{"compound": "TcNbPbNaO6", "space_group": "#8", "method": "r²SCAN", "ρ [g/cm3]": 6.96, "energy above the convex hull of competing phases [meV atom⁻¹]": 9, "cohesive energy [eV/atom]": 5.48}
{"compound": "AgScSe2", "space_group": "R-3m", "method": "r²SCAN", "formation energy from the elements [eV/atom]": -1.2}